Calculated properties

Q: What does r2SCAN+SOC give for the (001) surface of cubic Pd (Fm-3m) (slab thickness = 5.8 Å)?
A: The workfunction is 5.08 eV.
Measurements on Pd (Fm-3m) find a work function of 5.12 eV (given as minus the chemical potential of the bulk metal).